Simulation summary

At the r²SCAN+U shifted to the HSE06 gap level, Na2Co2TeO6 in C2/m shows an onset of direct absorption at 1 per μm of 4.04 eV, a theoretical onset above band gap of 1.05 eV, an onset of direct absorption at 10 per μm of 5.15 eV, a direct absorption at 589 nm of 0.00 per μm and an efficiency of an ideal solar cell 0.5 μm thick by direct absorption of 0.3 %.
At the r²SCAN shifted to the HSE06 gap level, K3Ag(SO4)2 in P-3m1 shows an onset of direct absorption at 1 per μm of 6.73 eV, a theoretical onset above band gap of 1.16 eV, an onset of direct absorption at 10 per μm of 7.35 eV, a direct absorption at 589 nm of 0.00 per μm and an efficiency of an ideal solar cell 0.5 μm thick by direct absorption of 0.0 %.
According to r²SCAN shifted to the HSE06 gap + SOC, Bi14WO24 in P1 has an onset of direct absorption at 1 per μm of 3.62 eV, a theoretical onset above band gap of 0.14 eV, an onset of direct absorption at 10 per μm of 3.90 eV, a direct absorption at 589 nm of 0.00 per μm and an efficiency of an ideal solar cell 0.5 μm thick by direct absorption of 0.9 %.
At the r²SCAN shifted to the HSE06 gap level, K2CaSi4O10 in P-1 shows an onset of direct absorption at 1 per μm of 6.64 eV, a theoretical onset above band gap of 0.45 eV, an onset of direct absorption at 10 per μm of 8.21 eV, a direct absorption at 589 nm of 0.00 per μm and an efficiency of an ideal solar cell 0.5 μm thick by direct absorption of 0.0 %.
According to r²SCAN+U+rVV10 shifted to the HSE06 gap, CsMnBr2Cl in P4/mmm has an onset of direct absorption at 1 per μm of 4.84 eV, a theoretical onset above band gap of 0.42 eV, an onset of direct absorption at 10 per μm of 5.15 eV, a direct absorption at 589 nm of 0.00 per μm and an efficiency of an ideal solar cell 0.5 μm thick by direct absorption of 0.0 %.
At the r²SCAN shifted to the HSE06 gap level, Sr2Ti6O11N2 in Cm shows an onset of direct absorption at 1 per μm of 3.64 eV, a theoretical onset above band gap of 0.02 eV, an onset of direct absorption at 10 per μm of 3.88 eV, a direct absorption at 589 nm of 0.00 per μm and an efficiency of an ideal solar cell 0.5 μm thick by direct absorption of 0.6 %.
According to r²SCAN+rVV10 shifted to the HSE06 gap, CsGdCdSe3 in Cmcm has an onset of direct absorption at 1 per μm of 3.25 eV, a theoretical onset above band gap of 0.14 eV, an onset of direct absorption at 10 per μm of 3.45 eV, a direct absorption at 589 nm of 0.00 per μm and an efficiency of an ideal solar cell 0.5 μm thick by direct absorption of 2.6 %.
According to r²SCAN+U shifted to the HSE06 gap, PbFe3(PO4)(SO4)(OH)6 in R3m has an onset of direct absorption at 1 per μm of 3.77 eV, a theoretical onset above band gap of 0.03 eV, an onset of direct absorption at 10 per μm of 4.00 eV, a direct absorption at 589 nm of 0.00 per μm and an efficiency of an ideal solar cell 0.5 μm thick by direct absorption of 0.4 %.
According to r²SCAN+rVV10 shifted to the HSE06 gap, C18H20Br2N4O6 in P-1 has an onset of direct absorption at 1 per μm of 4.22 eV, a theoretical onset above band gap of 0.04 eV, an onset of direct absorption at 10 per μm of 4.25 eV, a direct absorption at 589 nm of 0.00 per μm and an efficiency of an ideal solar cell 0.5 μm thick by direct absorption of 0.0 %.
According to r²SCAN+rVV10 shifted to the HSE06 gap, Tl2CeP2S7 in P21/c has an onset of direct absorption at 1 per μm of 3.18 eV, a theoretical onset above band gap of 0.05 eV, an onset of direct absorption at 10 per μm of 5.23 eV, a direct absorption at 589 nm of 0.00 per μm and an efficiency of an ideal solar cell 0.5 μm thick by direct absorption of 1.1 %.
At the r²SCAN shifted to the HSE06 gap level, Na4PuO5 in I4/m shows an onset of direct absorption at 1 per μm of 3.10 eV, a theoretical onset above band gap of 0.24 eV, an onset of direct absorption at 10 per μm of 4.16 eV, a direct absorption at 589 nm of 0.00 per μm and an efficiency of an ideal solar cell 0.5 μm thick by direct absorption of 1.2 %.
According to r²SCAN shifted to the HSE06 gap, KPaWO6 in Imma has an onset of direct absorption at 1 per μm of 4.09 eV, a theoretical onset above band gap of 0.64 eV, an onset of direct absorption at 10 per μm of 4.27 eV, a direct absorption at 589 nm of 0.00 per μm and an efficiency of an ideal solar cell 0.5 μm thick by direct absorption of 0.3 %.
According to r²SCAN shifted to the HSE06 gap, ordered Nd2Zr1.5Ti0.5O7 in R-3m (remark: 4f levels left out) has an onset of direct absorption at 1 per μm of 5.05 eV, a theoretical onset above band gap of 0.14 eV, an onset of direct absorption at 10 per μm of 5.20 eV, a direct absorption at 589 nm of 0.00 per μm and an efficiency of an ideal solar cell 0.5 μm thick by direct absorption of 0.0 %.
At the r²SCAN shifted to the HSE06 gap level, Na4TlIn3O8 in R-3m shows an onset of direct absorption at 1 per μm of 3.48 eV, a theoretical onset above band gap of 0.65 eV, an onset of direct absorption at 10 per μm of 3.98 eV, a direct absorption at 589 nm of 0.00 per μm and an efficiency of an ideal solar cell 0.5 μm thick by direct absorption of 1.7 %.
According to r²SCAN shifted to the HSE06 gap, Cs2BaP2O7 in P21/c has an onset of direct absorption at 1 per μm of 7.36 eV, a theoretical onset above band gap of 0.89 eV, an onset of direct absorption at 10 per μm of 7.90 eV, a direct absorption at 589 nm of 0.00 per μm and an efficiency of an ideal solar cell 0.5 μm thick by direct absorption of 0.0 %.
According to r²SCAN shifted to the HSE06 gap, crawfordite (Na3Sr(CO3)(PO4)) has an onset of direct absorption at 1 per μm of 7.45 eV, a theoretical onset above band gap of 1.19 eV, an onset of direct absorption at 10 per μm of 7.83 eV, a direct absorption at 589 nm of 0.00 per μm and an efficiency of an ideal solar cell 0.5 μm thick by direct absorption of 0.0 %.
According to r²SCAN+rVV10 shifted to the HSE06 gap, C13H10FNO in P-1 has an onset of direct absorption at 1 per μm of 4.16 eV, a theoretical onset above band gap of 0.10 eV, an onset of direct absorption at 10 per μm of 4.17 eV, a direct absorption at 589 nm of 0.00 per μm and an efficiency of an ideal solar cell 0.5 μm thick by direct absorption of 0.0 %.
According to r²SCAN+rVV10 shifted to the HSE06 gap, C3H5CdCl3N2 in C2/c has an onset of direct absorption at 1 per μm of 5.56 eV, a theoretical onset above band gap of 0.29 eV, an onset of direct absorption at 10 per μm of 6.00 eV, a direct absorption at 589 nm of 0.00 per μm and an efficiency of an ideal solar cell 0.5 μm thick by direct absorption of 0.0 %.
According to r²SCAN shifted to the HSE06 gap, BaLaF6 in P-1 has an onset of direct absorption at 1 per μm of 2.82 eV, a theoretical onset above band gap of 0.00 eV, an onset of direct absorption at 10 per μm of 2.87 eV, a direct absorption at 589 nm of 0.00 per μm and an efficiency of an ideal solar cell 0.5 μm thick by direct absorption of 6.7 %.
According to r²SCAN+U shifted to the HSE06 gap, FeOF (iron oxyfluoride) in P21 has an onset of direct absorption at 1 per μm of 3.68 eV, a theoretical onset above band gap of 0.16 eV, an onset of direct absorption at 10 per μm of 3.78 eV, a direct absorption at 589 nm of 0.00 per μm and an efficiency of an ideal solar cell 0.5 μm thick by direct absorption of 0.6 %.
According to r²SCAN+rVV10 shifted to the HSE06 gap, C22H26N4O2S2 in P-1 has an onset of direct absorption at 1 per μm of 3.90 eV, a theoretical onset above band gap of 0.24 eV, an onset of direct absorption at 10 per μm of 4.13 eV, a direct absorption at 589 nm of 0.00 per μm and an efficiency of an ideal solar cell 0.5 μm thick by direct absorption of 0.2 %.
At the r²SCAN+U shifted to the HSE06 gap level, Cs2Cr(NO3)5 in P3221 shows an onset of direct absorption at 1 per μm of 4.98 eV, a theoretical onset above band gap of 0.23 eV, an onset of direct absorption at 10 per μm of 5.25 eV, a direct absorption at 589 nm of 0.00 per μm and an efficiency of an ideal solar cell 0.5 μm thick by direct absorption of 0.0 %.
At the r²SCAN shifted to the HSE06 gap level, Tl2BaZnF6 in R-3 shows an onset of direct absorption at 1 per μm of 5.52 eV, a theoretical onset above band gap of 0.21 eV, an onset of direct absorption at 10 per μm of 5.63 eV, a direct absorption at 589 nm of 0.00 per μm and an efficiency of an ideal solar cell 0.5 μm thick by direct absorption of 0.0 %.
At the r²SCAN shifted to the HSE06 gap level, RbLa2C6O6N6Cl in P63/m shows an onset of direct absorption at 1 per μm of 6.05 eV, a theoretical onset above band gap of 0.11 eV, an onset of direct absorption at 10 per μm of 6.07 eV, a direct absorption at 589 nm of 0.00 per μm and an efficiency of an ideal solar cell 0.5 μm thick by direct absorption of 0.0 %.